First-principles data

## MoWS2Se2 (#187)
GFN1-xTB (tight binding) results
remark: doubtful: it relaxed to a cell whose proportions differ from the given one's by over 8%
CBM effective mass: 0.59 m_e

## Au2NaKS2 (#38)
DFT (PBEsol) results
CBM effective mass: 0.43 m_e

## Zn2CdMgSe2S2 (#5)
BLYP results
CBM effective mass: 0.14 m_e

## Bi3AsS2Se4 (#8)
r2SCAN+D3(BJ) results
CBM effective mass: 0.28 m_e

## Zn3Cd3Te5Se (#8)
DFT-LDA results
CBM effective mass: 0.37 m_e

## SnMg2GeAs4 (#82)
mBJ results
CBM effective mass: 0.14 m_e

## HgLi2GeS2Te2 (#5)
optPBE-vdW results
CBM effective mass: 0.15 m_e

## ZnCdMg2O4 (#99)
revTPSS results
CBM effective mass: 0.24 m_e

## TiSrBaSe4 (#11)
DFT-LDA results
CBM effective mass: 1.70 m_e

## Cu3TaS2Te2 (Cmm2)
DFT (PBEsol) results
CBM effective mass: 0.93 m_e

## Zn2GaBiO6 (R3)
hybrid DFT (HSE06) results
CBM effective mass: 0.23 m_e

## MnSrCs2I2Br4 (#139)
DFT (r2SCAN) results
remark: doubtful
CBM effective mass: 1.68 m_e